Computed values

With DFT-PBEsol, we obtain for orthorhombic PtCo₇ in Fmm2, #42 a density of 11.43 g/cm³, a mean distance to the nearest neighbour of 2.460 Å, a lattice constant a of 5.022 Å, a lattice constant b of 8.074 Å, a lattice constant c of 8.704 Å and a mean distance from the Co site to its 12 nearest neighbours of 2.497 Å. With hybrid DFT (HSE06), we obtain for reidite (ZrSiO4) in I41/a (+1.5% biaxial strain in the (110) plane, other dimensions held) a mean distance to the nearest neighbour of 1.738 Å, a shortest distance from O to its first shell of neighbours of 1.656 Å and a longest distance from O to its first shell of neighbours of 1.660 Å. Calculations on RbKTiCl6 in I-4 with HLE16 (remark: doubtful) yield a mean electron mass of 4.70 electron masses. With DFT-PBEsol, we obtain for orthorhombic GaCd₂CuS₄ in Pmn2₁, #31 a mean electron mass of 0.11 electron masses. Calculations on tetragonal MoCrSm₂O₈ in I4̄m2, #119 (+3% [001] uniaxial strain) with DFT-PBEsol yield a mean transverse strain of -0.824 %. Calculations on monoclinic SbSc₃S₄Te₂ in Cm, #8 with DFT (r2SCAN) yield a volume of 33.2 Å³ per atom. With BEEF-vdW, we obtain for argyrodite Li₆PO₅Cl a volume of 10.9 Å³ per atom. With DFT (r2SCAN), we obtain for Ba2MnNiAs2N in P1 (spins 120° spiral) a net moment of 0.00 μB per atom. With DFT (LDA), we obtain for ScMnPt2 in P4/mmm a net moment of 0.97 μB per atom. Calculations on MnFe6Ga6 in Immm with TM yield a computed band gap of 0.00 eV. Calculations on hexagonal FeNaH₃ in P6₃/mmc, #194 (90° spin spiral) with DFT (LDA) (remark: doubtful) yield an energy relative to the parallel start of 5.944 meV per Fe atom. With SevenNet-l3i5+D3(BJ) (machine-learned potential), we obtain for trigonal Mg₃SiS₂F₆ in P3̄m1, #164 a lowest optical phonon at the zone centre (negative if imaginary) of -179.8 cm⁻¹.